Calculated properties

Within DFT (PBEsol), neutral interstitial H (H$_\text{i}$) in ScRuRh$_2$B (space group P4/mmm, tetragonal) (supercell size: 30 atoms) is found to have a density of states within about 0.4 eV of the Fermi energy of 0.550 states/eV per atom.